DFT results

the aqueous cleavage of the Si-Si bond of Si(AsH2)(SiH3)(OH)-SiH3 (a cluster model of silicon with arsenic) by HF2⁻, 3 further explicit waters, etchant at 1 mol/L, associative path by ωB97M-V/SMD//B3LYP-D4 (remark: this method missed its lab check) → Gibbs energy barrier at 25 °C (largest rise from the reactants or any minimum reached first) 71.6 kJ/mol, log10 of the Eyring rate per bond in s⁻¹ (25 °C, 1 mol/L of etchant) 0.2, log10 of the second-order Eyring rate constant per bond in L mol⁻¹ s⁻¹ (25 °C, dilute limit) 0.2
amorphous Al2O3 between TiN(001) electrodes, Al atom (bonded to 4 O at 1.74 to 1.78 Å; 4.9 Å into the amorphous Al2O3 from the electrode's outer plane) in a stack by r²SCAN ΔSCF (remark: atoms' shifts narrowly missed their lab check; one small model of the interface; the stack has a lower, rebuilt form; the shift's zero is unsure by a few tenths of an eV; the frozen core made Al's shifts 12% off in test molecules) → core-level Al 2p binding-energy shift (relative to the mean line 3 to 5.5 Å from the metal in the amorphous Al2O3) -0.44 eV
amorphous indium gallium oxide with an atomic In:Ga ratio of 1:5, Ga atom (bonded to 5 O; 3.69 Å from the defect) at an O vacancy (charge 0; the missing O was bonded to 3 Ga; nearest metals Ga at 1.5 Å, Ga at 1.8 Å, Ga at 2.1 Å, Ga at 3.2 Å and Ga at 3.5 Å) by LAK on r²SCAN geometries (remark: such values missed their lab check; a learned potential made the glass) → quadrupole coupling C_Q of ⁷¹Ga -14.9 MHz
the first transition state in the aqueous cleavage of the Si-O bond of Si(OH)3-OSi(OH)3 (a cluster model of SiO2) by F⁻ with NH4⁺, 3 further explicit waters, etchant at 1 mol/L, its parts already together, associative path; at this point: Si-F forms by B3LYP-D4/C-PCM → Si-O distance (bond to the leaving group) 1.638 Å, magnitude of the imaginary frequency 158 cm-1, Si-F distance (forming bond) 2.126 Å, angle between the forming bond and the bond to the leaving group 85 degrees
SiOCH, modeled as methylated amorphous SiO2 with 2.8 Si-CH3 and 1.4 OH per nm², reaction C-H* + RuO4 → C-(RuO4·H)* at a full inhibitor layer of (dimethylamino)trimethylsilane (bound by SiMe3(NMe2) + H* → SiC3H9* + C2H7N; 0.7 per nm²), 1.45 nm² cell, gas at 10 Pa by transition-state theory on r²SCAN+rVV10 (remark: not checked against measurements; one patch of a glass that a learned potential made; the product can fall back, so it assumes a further step that takes 1 s; the slab may have a lower form; with estimated vibrations) → log10 of the net rate per site in s⁻¹, ignoring competing reactions (150 °C) -8.5, log10 of the net rate per site in s⁻¹, ignoring competing reactions (250 °C) -6.8, log10 of the net rate per site in s⁻¹, ignoring competing reactions (350 °C) -6.5
La- and Ta-codoped o-ZrO2 (Pca2₁), La at 3.12% and Ta at 3.12% of the cation sublattice, stress-free, one quasi-random Zr30LaTaO64 cell by r²SCAN → mean static permittivity (at fixed strain) 26.9, static permittivity along the long axis a (at fixed strain) 22.5, static permittivity along b (at fixed strain) 29.3, static permittivity along the polar axis c (at fixed strain) 28.9
Si(100)-(2×1), with one H on each dimer atom, reaction Si-H* + Ru(dmbd)(CO)3 → Si-Ru(CO)3(dmbd·H)* (Ru(dmbd)(CO)3 = tricarbonyl(2,3-dimethylbutadiene)ruthenium), 1.18 nm² cell by HSE06-D3(BJ)//r²SCAN+rVV10 (remark: r2SCAN+rVV10 missed its lab check on barriers; the saddle may be that of another motion) → activation barrier (from the adsorbed state) 1.44 eV, transition-state energy (relative to the separated reactants) 0.77 eV
N2H4(ads) on NH-precovered Ir(111) with a NH areal density of 3.9 × 10^14 cm⁻², 1.03 nm² cell by r²SCAN+rVV10//rev-vdW-DF2 (remark: the same calculation in rev-vdW-DF2 missed its lab check on clean surfaces; the layer has a lower arrangement that the search missed; the search may have missed a lower arrangement of the layer) → adsorption energy (negative if bound) -1.46 eV, change in adsorption energy from the clean surface (positive if weaker) 0.53 eV